DFT results

| formula | system | method | remark | result |
|---|---|---|---|---|
| (-111) HfF4 | top Hf atom (originally bonded to 6 F) carrying 1 H (the surface has 1 F fewer), 1.78 nm² cell | r²SCAN+rVV10 | - | Bader charge of the Hf atom 2.82 e; outward shift of the Hf atom -0.17 Å; shortest bond length between the Hf atom and the surface 2.05 Å; number of unbroken bonds between the Hf atom and the surface 3 |
| fluorinated (-111) surface of monoclinic HfO2 with 18.3 F atoms per nm² | top Hf atom (originally bonded to 6 F; already out on the surface, 6.3 Å from its lattice site) carrying 3 Me2amd (the surface has 3 F fewer; Me2amd = N,N'-dimethylacetamidinate), in a rebuilt form of the surface, 1.31 nm² cell | r²SCAN+rVV10 | the surface has many rebuilt forms, and lower ones may exist; the surface is metastable, as it has a lower form | Bader charge of the Hf atom 2.65 e; total Bader charge of the ligands -1.61 e; outward shift of the Hf atom 0.07 Å; shortest bond length between the Hf atom and the surface 2.18 Å; number of unbroken bonds between the Hf atom and the surface 2 |